First-principles data

Q: What does HSE06 on r2SCAN geometries (VASP) give for Li_i at the (0001) triple Shockley SF (5,3) in SiC (silicon carbide) in P6_3mc (4H, Zhdanov symbol read toward the Si-face, q = +1, referenced to its lowest-energy site in bulk on the low-energy side of the polar stacking fault) (remark: not checked against measurements; uncertain by about 0.01 eV from the potential step across the fault)?
A: The site energy (2.2 Å from the fault's middle towards the anion face, beside 4 C) is 0.130 eV and the site energy (4.7 Å from the fault's middle towards the anion face, beside 4 C) is 0.063 eV.